Simulation summary

AlVC2 in P63mc, (10-10) surface, 11.4 Å film; GGA-PBEsol; surface energy 1.9 J/m²
Co1 Cu1 Ge1 Si1 in Pmc2<sub>1</sub>; PET-OMat-S (machine-learned potential); shear modulus (Hill average) 49.20 GPa; Young's modulus (Hill average) 131.5 GPa